Simulation summary

[RPBE//r2SCAN+rVV10] α-cristobalite SiO2(101) with 4.9 single silanols per nm², reaction O-SiH(NMe2)2* + OH → O-SiH(NMe2)(NMeCH2)* + H2O (hydrogen abstraction by a radical; following O-H* + SiH(NMe2)3 → O-SiH(NMe2)2* + HNMe2; the grafted Si is bonded to one O of the surface), 1.63 nm² cell (remark: not checked against measurements; no saddle was found; the barrier from the intact adsorbed state is unknown): overall barrier (largest rise from any state to a later one, desorption included) = 0.39 eV